First-principles data

MACE-MPA-0 (machine-learned potential) run on Ba2SrPbO5 in P-42m (remark: doubtful: the cell and its end members may not have kept one structure) finished: enthalpy of mixing ΔH_mix from the P-43m end members Ba3PbO5 and Sr3PbO5 = 3.945 meV/atom